[r²SCAN] La2AgAu (Pm): gold 5d occupation number per atom = 9.5, band center ε_5d − EF of occupied Au states = -4.94 eV
[r²SCAN] La15Ge9O (P63mc): germanium 4p occupation number per atom = 3.0, band center ε_4p − EF of occupied Ge states = -1.69 eV, oxygen 2p occupation number per atom = 4.8, band center ε_2p − EF of occupied O states = -5.01 eV
[r²SCAN] YAgO3 (Pbcm): yttrium 4d occupation number per atom = 1.1, centroid of the occupied Y 4d PDOS (E_VBM = 0) = -2.51 eV, silver 4d occupation number per atom = 9.0, centroid of the occupied Ag 4d PDOS (E_VBM = 0) = -4.03 eV, oxygen 2p occupation number per atom = 4.9, centroid of the occupied O 2p PDOS (E_VBM = 0) = -1.97 eV
[r²SCAN] Y5GaSe4 (I4/m): yttrium 4d occupation number per atom = 2.1, gallium 4s occupation number per atom = 1.2, band center ε_4s − EF of occupied Ga states = -6.32 eV, gallium 4p occupation number per atom = 2.6, band center ε_4p − EF of occupied Ga states = -1.41 eV, selenium 4p occupation number per atom = 4.6
[r²SCAN] ZnSnO3 (Pnma): oxygen 2p occupation number per atom = 5.1, centroid of the occupied O 2p PDOS (E_VBM = 0) = -2.29 eV
[r2SCAN+rVV10] K4Pa3NpSe8 (R-3m): neptunium 5f occupation number per atom = 4.2, centroid of the occupied Np 5f PDOS (E_VBM = 0) = -1.55 eV, selenium 4p occupation number per atom = 4.6, centroid of the occupied Se 4p PDOS (E_VBM = 0) = -3.77 eV
[r²SCAN] Ra2CaSeO6 (Fm-3m): selenium 4p occupation number per atom = 1.4, centroid of the occupied Se 4p PDOS (E_VBM = 0) = -5.71 eV, oxygen 2p occupation number per atom = 5.2, centroid of the occupied O 2p PDOS (E_VBM = 0) = -1.91 eV
[r²SCAN] BaSrAgIn (Amm2): barium 5p occupation number per atom = 6.0, band center ε_5p − EF of occupied Ba states = -14.26 eV, silver 4d occupation number per atom = 9.9, band center ε_4d − EF of occupied Ag states = -4.87 eV, indium 5s occupation number per atom = 1.7, band center ε_5s − EF of occupied In states = -5.26 eV
[r2SCAN+U+rVV10] Bi3Mn4O12(NO3) (P312): nitrogen 2p occupation number per atom = 1.8, centroid of the occupied N 2p PDOS (E_VBM = 0) = -9.10 eV, oxygen 2p occupation number per atom = 4.9, centroid of the occupied O 2p PDOS (E_VBM = 0) = -3.58 eV
[r²SCAN] CaMg3Ga2 (Immm): gallium 4s occupation number per atom = 1.6, band center ε_4s − EF of occupied Ga states = -6.21 eV, gallium 4p occupation number per atom = 3.6, band center ε_4p − EF of occupied Ga states = -1.87 eV
[r2SCAN+rVV10] Cs2RbTlO3 (C2/m): thallium 6p occupation number per atom = 0.9, centroid of the occupied Tl 6p PDOS (E_VBM = 0) = -2.16 eV, oxygen 2p occupation number per atom = 5.1, centroid of the occupied O 2p PDOS (E_VBM = 0) = -0.78 eV
[r²SCAN] Ba3Sn4Ge2 (C2/m): germanium 4s occupation number per atom = 1.6, band center ε_4s − EF of occupied Ge states = -8.62 eV, germanium 4p occupation number per atom = 3.2, band center ε_4p − EF of occupied Ge states = -2.88 eV
[r²SCAN] La3IrAl3Si2 (P-62m): aluminum 3p occupation number per atom = 2.0, band center ε_3p − EF of occupied Al states = -3.23 eV, silicon 3p occupation number per atom = 2.9, band center ε_3p − EF of occupied Si states = -2.29 eV
[r²SCAN] Sc2MgRh4Ga (R-3m): gallium 4p occupation number per atom = 2.2, band center ε_4p − EF of occupied Ga states = -3.39 eV
[r²SCAN] Ba2AuAl2 (C2/c): barium 5p occupation number per atom = 6.0, band center ε_5p − EF of occupied Ba states = -14.22 eV, gold 5d occupation number per atom = 9.7, band center ε_5d − EF of occupied Au states = -5.03 eV, aluminum 3p occupation number per atom = 2.8, band center ε_3p − EF of occupied Al states = -2.12 eV
[r²SCAN] LaAu3F12 (R-3c): fluorine 2p occupation number per atom = 5.5, centroid of the occupied F 2p PDOS (E_VBM = 0) = -2.74 eV